DFT results

r²SCAN with semicore states gives an In atom (bonded to 6 O at 2.08 to 2.40 Å) in amorphous mixed oxide of indium, gallium and zinc in the atomic proportions 10:1:1 (quenched, defect-free, sample ID 2) (remark: such values missed their lab check, which had only other elements; a learned potential made the glass; the sign means little, as η is near 1) a ¹¹⁵In quadrupole coupling C_Q (eQV_zz/h) of -289 MHz.
HSE06 on r²SCAN geometries predicts that an O atom (bonded to 1 In, 1 Ga and 1 Zn; 3.12 Å from the defect) at an O vacancy (charge 0; the missing O was bonded to 1 In and 3 Zn; nearest metals Zn at 1.6 Å, In at 1.7 Å, Zn at 1.8 Å, Zn at 2.8 Å and Zn at 3.3 Å) in InGaZnO4 (amorphous) (remark: such values missed their lab check; a learned potential made the glass; includes a lasting rearrangement of the glass) has a ¹⁷O NMR quadrupolar coupling parameter C_Q of 3.60 MHz.
binary-encounter-Bethe (BEB) theory on Hartree-Fock orbitals with an ωB97M-V threshold predicts that gaseous S2F2 (name: disulfur difluoride) has a maximum total EI cross section of 7.55 Å².
scalar-relativistic MP2 predicts that an isolated neutral H–N atom pair (lowest state found, referenced to the free atoms) (remark: not checked against measurements) has an interaction potential at an internuclear distance of 0.05 Å of 1540.3 eV, an interaction potential at an internuclear distance of 0.07 Å of 1000.5 eV, an interaction potential at an internuclear distance of 0.1 Å of 616.7 eV, an interaction potential at an internuclear distance of 0.125 Å of 448.1 eV, an interaction potential at an internuclear distance of 0.15 Å of 340.8 eV and an interaction potential at an internuclear distance of 0.2 Å of 213.1 eV.
DD-r²SCAN predicts that the H interstitial paired with a substitutional C impurity at the O site (H_{i}–C_{O}) in monoclinic hafnium dioxide (P2_1/c, no. 14) (O site surrounded by 3 Hf atoms averaging 2.08 Å away, m_tot(q = +3) = 0 μB, m_tot(q = +2) = 1 μB, q = +3 not in its ground-state configuration) (remark: it has rearranged away from the named sites; one charge is never the lowest (negative U); the host also self-traps holes; such values missed their lab check) has an Eem^vert (h⁺ capture, initial q = +2) of 0.53 eV.
scalar-relativistic r²SCAN predicts that an isolated neutral Tc–Cs atom pair (lowest state found, referenced to the free atoms) (remark: not checked against measurements; r2SCAN's free Tc atom has a configuration that isn't the lowest in CCSD(T)) has an interaction potential at an internuclear distance of 1.1 Å of 178.2 eV, an interaction potential at an internuclear distance of 1.2 Å of 117.9 eV, an interaction potential at an internuclear distance of 1.3 Å of 77.73 eV, an interaction potential at an internuclear distance of 1.4 Å of 51.10 eV, an interaction potential at an internuclear distance of 1.5 Å of 33.47 eV and an interaction potential at an internuclear distance of 1.6 Å of 21.74 eV.
r²SCAN ΔSCF on HSE06+D3(BJ) geometries gives a W atom (bonded to 5 Se at 2.49 to 2.54 Å and 1 W at 3.09 Å; 2.5 Å from the defect's centre; 3.1 Å into the monolayer WSe2 from the interface) at a Se vacancy (charge -1; spin moment 1 μB; 1.6 Å into the monolayer WSe2 from the interface) in a stack of monolayer WSe2 capped with amorphous HfO2 (remark: atoms' shifts narrowly missed their lab check; one small model of the interface; the mean of any spin-split line) a ΔEB(W 4f) relative to the same atom in the defect-free system of -0.71 eV.
r2SCAN gives H bound to the N vacancy in hexagonal tantalum(III) nitride (P-6m2, no. 187) (6 Ta and 2 N around the hydrogen atom) a net Bader charge of hydrogen of -0.60 e and a H Bader volume of 5.4 Å3.